{"compound": "gaseous Ti(CH3)Cl3", "method": "PBE0-D3(BJ)", "d(Ti-C), central atom to ligand [Å]": 2.02, "d(Ti-Cl), central atom to ligand [Å]": 2.177, "central-atom Ti partial charge, IAO scheme [e]": 1.25, "Bader atomic charge at the Ti centre [e]": 2.01}